Calculated properties

[HSE06 hybrid DFT] alpha-quartz silica in P3221, #154, C–Mg defect pair (CO–MgSi), charge 0, spin 1, about C1 symmetry, nucleus: O with 2 Si at 1.61 to 1.62 Å, 2.84 Å from the atom with the most spin (remark: the ground state is unsure): ¹⁷O principal hyperfine coupling constant (smallest in magnitude) = -3.20 MHz, ¹⁷O HFC principal value Aii (second largest in magnitude) = -4.23 MHz, largest-magnitude principal value of the ¹⁷O hyperfine tensor = -12.7 MHz, core correction A1c to the ¹⁷O Fermi-contact hyperfine coupling = 2.59 MHz